First-principles data

Q: What does HSE06 hybrid DFT give for barium lanthanum yttrium telluride (Ba4La3YTe8) (R-3m)?
A: The density of states within about 0.4 eV of the Fermi energy is 0.412 states/eV per atom.

Q: What does DFT-LDA give for Zr4NiGa intermetallic (P4/mcc)?
A: The density of states within about 0.4 eV of the Fermi energy is 1.270 states/eV per atom.

Task: estimate the r2SCAN+SOC result for the V_Pt^{×} defect (next to 4 Nb and 8 Pt) in NbPt5Pd2 intermetallic (I4/mmm) (32 atoms per supercell).
Answer: density of states within about 0.4 eV of the Fermi energy 0.738 states/eV per atom

Task: estimate the SCAN+rVV10 result for the V_Sr^{×} defect in strontium platinum phosphide (SrPt3P) (C2/m) (30 atoms per supercell) (remark: doubtful: the cells may differ in a second way, such as a distortion that only some of them made, so their differences needn't come from the stated change).
Answer: density of states within about 0.4 eV of the Fermi energy 0.315 states/eV per atom

Q: What does DFT (PBEsol) give for the Cd_Au defect in TiAu2 intermetallic (I4/mmm) (substituted fraction x = 1/18)?
A: The density of states within about 0.4 eV of the Fermi energy is 0.733 states/eV per atom, the spin polarization near the Fermi level is 23.94 %, the net spin magnetisation per cell is 3.465 μ_B and the max. atomic spin moment ms is 0.345 μ_B.

Task: estimate the r2SCAN meta-GGA result for manganese cobalt aluminum germanide (Mn6Co2Al7Ge) (Amm2) (two solute atoms near each other).
Answer: density of states within about 0.4 eV of the Fermi energy 0.474 states/eV per atom, spin polarization near the Fermi level -20.42 %, net spin magnetisation per cell 31.96 μ_B, max. atomic spin moment ms 2.958 μ_B and energy change ΔE on forming the pair from isolated defects 0.264 eV

Q: What does rev-vdW-DF2 give for NbSn2Te4Se2 (C2/m)?
A: The density of states within about 0.4 eV of the Fermi energy is 0.479 states/eV per atom.

Q: What does HSE03 give for the Ga_Al^{×} defect (site 3 of 3) in barium gallium aluminum germanide (Ba2Ga3Al4Ge) (P-4m2) (40 atoms per supercell)?
A: The density of states within about 0.4 eV of the Fermi energy is 0.233 states/eV per atom.